Calculated properties

Task: estimate the r2SCAN shifted to the HSE06 gap result for NaLa2PaO6 (R3).
Answer: refractive index for 589 nm light polarised normal to the c axis 1.95 and refractive index for 589 nm light polarised parallel to the c-axis 1.92

Task: estimate the r2SCAN meta-GGA result for tetragonal Ga4Ag3MgLa2 (P-4m2, No. 115).
Answer: Bader volume averaged over La sites 23.9 Å³, Bader volume averaged over Mg sites 7.2 Å³, Bader volume averaged over Ag sites 23.8 Å³ and Bader volume averaged over Ga sites 22.2 Å³

Q: What does r2SCAN meta-GGA give for tetragonal PdMn4V5 (P4/mmm, No. 123)?
A: The formation energy from the elements is -0.18 eV per atom.

Task: estimate the r2SCAN meta-GGA result for PtCu3Au2 (Cmmm).
Answer: C11 239 GPa, C12 138 GPa, C13 161 GPa, C22 239 GPa, C23 161 GPa and C33 189 GPa